First-principles data

Q: What does r²SCAN give for CsEuO₃Zn (Cmcm)?
A: The mean electron mass is 10.00 m_e.

Task: estimate the r2SCAN+rVV10 result for BeTe₂Zn (Pmn2₁).
Answer: mean electron mass 0.48 m_e

Task: estimate the r2SCAN+rVV10 result for AgCl₆Na₂Sc (R3).
Answer: mean electron mass 2.50 m_e

Q: What does r2SCAN+rVV10 give for dysprosium iodide (DyI₃) (C2/m)?
A: The mean electron mass is 0.79 m_e.

Task: estimate the r2SCAN+rVV10 result for C₂₁H₁₆O₃ (P2₁).
Answer: mean electron mass 23.00 m_e

Q: What does r²SCAN give for SrHfS3 (P21/m)?
A: The mean electron mass is 0.56 m_e.

Q: What does r2SCAN+rVV10 give for BaBe₂F₈Tl₂ (R3̄m)?
A: The mean electron mass is 1.00 m_e.

Q: What does r²SCAN give for F₈Fr₂Zn₃ (C2/m)?
A: The mean electron mass is 0.44 m_e.

Task: estimate the r²SCAN result for CsO₈RhSe₂ (P3̄).
Answer: mean electron mass 5.50 m_e

Q: What does r2SCAN+rVV10 give for C7H13Cl2N3O2 (P21)?
A: The mean electron mass is 5.80 m_e.

Task: estimate the r²SCAN result for GaO₁₁V₃Zn₂ (P1̄).
Answer: mean electron mass 9.60 m_e

Q: What does r2SCAN+rVV10 give for C₉H₁₂N₄S₂ (Fdd2)?
A: The mean electron mass is 2.80 m_e.

Task: estimate the r²SCAN result for O₆PmPuRb₂ (Fm3̄m).
Answer: mean electron mass 11.00 m_e

Task: estimate the r2SCAN+rVV10 result for Ir2S2BrCl (Pmm2).
Answer: mean electron mass 0.20 m_e

Task: estimate the r2SCAN+U result for BaLaCrTiO6 (Pmma).
Answer: mean electron mass 1.80 m_e

Task: estimate the r²SCAN result for AuO₃Y (Pbcm).
Answer: mean electron mass 2.30 m_e

Q: What does r²SCAN give for NaCmMo₂O₈ (I4̄)?
A: The mean electron mass is 2.30 m_e.

Task: estimate the r2SCAN+rVV10 result for AgNpS₄Y (Imma).
Answer: mean electron mass 4.60 m_e

Q: What does r2SCAN+U give for CuO₁₀P₂V₂ (P2₁/c)?
A: The mean electron mass is 13.00 m_e.

Task: estimate the r²SCAN result for N₃Pm₂Pr (P3̄m1).
Answer: mean electron mass 0.12 m_e

Q: What does r2SCAN+rVV10 give for F₄O₂Zn₂ (C2/m)?
A: The mean electron mass is 6.60 m_e.

Task: estimate the r2SCAN+rVV10 result for Tl3Y2NpS6 (C2/m).
Answer: mean electron mass 1.20 m_e

Task: estimate the r²SCAN result for CdF₈Rb₃Tl₃ (R3̄m).
Answer: mean electron mass 0.54 m_e

Q: What does r²SCAN give for GeLi₂S₄Sr (I4̄2m)?
A: The mean electron mass is 0.46 m_e.